Computed values

When the reaction O-[C5H13O2Si]* + MoO2Cl2 → O-MoO2Cl* + [C5H13O2Si]Cl at a full inhibitor layer of trimethoxy(propyl)silane (bound by Si(nPr)(OMe)3 + H* → SiC5H13O2* + CH4O; 1.6 per nm²), less one molecule per cell, on a-Ta₂O₅ (4.7 OH/nm²) (in-plane cell area 1.27 nm²) is calculated with HSE06-D3(BJ)//r2SCAN+rVV10 (remark: not checked against measurements; an unconfirmed saddle; one patch of a glass that a learned potential made; the slab has a lower form), the apparent barrier (transition state vs. separated reactants) is 0.76 eV and the activation energy Ea referenced to the adsorbed state is 2.07 eV. We ran rev-vdW-DF2//r2SCAN+rVV10 on the reaction O-H* + MoO2Cl2 → O-MoO2Cl* + HCl at a full inhibitor layer of (dimethylamino)trimethylsilane (bound by SiMe3(NMe2) + H* → SiC3H9* + C2H7N; 2.5 per nm²), less one molecule per cell, on amorphous Si₂N₂O (1.7 NH₂/nm², 3.4 OH/nm², 3.4 NH/nm²) (in-plane cell area 1.18 nm²) (remark: not checked against measurements; its edge-sharing tetrahedra may be unusually reactive; one patch of a glass that a learned potential made; the slab has a lower form) and found that its apparent barrier (transition state vs. separated reactants) is -0.47 eV, its activation energy Ea referenced to the adsorbed state is 0.42 eV and its energy of the separated products relative to the separated reactants is -0.23 eV.